compound; system; theory; remark; shift of the vacuum level from the unmodified surface, relative to the potential deep in the slab [eV]
restructured a-SiO2 with OH groups after adsorption of 5.5 HF molecules per nm²; A = 1.45 nm² per surface cell; r2SCAN+rVV10; "a rebuilt layer, which a real surface needn't reach; one patch of a glass that a learned potential made"; 0.52
α-Al2O3(0001) (initially bare) after replacement of 5.1 O/nm² with 2 Br per O; A = 1.37 nm² per surface cell; HSE06//r2SCAN+rVV10; a rebuilt layer, which a real surface needn't reach; 3.28
F-substituted 4H-SiC(0001):OH (initially one OH per top-layer Si, 1.0 OH nm⁻² replaced); A = 0.98 nm² per surface cell; rev-vdW-DF2//r2SCAN+rVV10; "on the hexagonally stacked one of this polytype's two terraces; r2SCAN+rVV10 missed its lab check on level shifts; the starting surface has a lower form"; 0.10
HF-adsorbed MgO(100) (surface density 0.7 HF nm⁻², no preadsorbed species); A = 1.41 nm² per surface cell; RPBE//r2SCAN+rVV10; -; 0.52